Simulation summary

We ran HSE06 on r2SCAN geometries on a Zn atom (bonded to 4 O; to 5 O without the defect; 3.87 Å from the defect) at an O vacancy holding one H (charge -1; as H on metal; the missing O was bonded to 4 Zn; nearest metals Zn at 1.7 Å, Zn at 1.8 Å, Zn at 2.3 Å, Zn at 3.2 Å and Zn at 3.4 Å) in amorphous indium zinc oxide with an atomic In:Zn ratio of 1:2 (remark: such values missed their lab check; a learned potential made the glass; it may ionize in a larger cell; metals trap two of the electrons, and in HSE06 such forms are almost never as stable as charge +1; includes a lasting rearrangement of the glass; the sign means little, as η is near 1) and found that its quadrupole coupling C_Q of ⁶⁷Zn is 10.8 MHz.
We ran HSE06 on r2SCAN geometries on a Zn atom (bonded to 4 O; 3.95 Å from the defect) at an O vacancy holding two H (charge +2; as one H on metal and a hydroxyl; the missing O was bonded to 2 In and 2 Zn; nearest metals Zn at 2.2 Å, In at 2.2 Å, Zn at 2.3 Å, In at 2.6 Å and In at 2.9 Å) in amorphous In-Zn oxide (In:Zn = 2:1) (remark: such values missed their lab check; a learned potential made the glass; includes a lasting rearrangement of the glass) and found that its quadrupole coupling C_Q of ⁶⁷Zn is 19.5 MHz.